{"formula": "TaCr2S6", "sg": "C2/m, #12", "xc": "r²SCAN+rVV10", "average distance from Cr to its 6 nearest neighbors [Å]": 2.379}
{"formula": "In3Cr2NiO6", "sg": "C2/m", "xc": "DFT-r2SCAN", "remark": "not the ground state", "average distance from Cr to its 6 nearest neighbors [Å]": 1.980, "average distance from Ni to its 6 nearest neighbors [Å]": 2.036}